Computed values

* K2Po (space group Fm-3m), neutral Va(Po) center, Po-rich case, periodic cell with 24 atoms: MS0 (remark: doubtful: it includes the strain energy of another functional's geometry) formation enthalpy 3.1 eV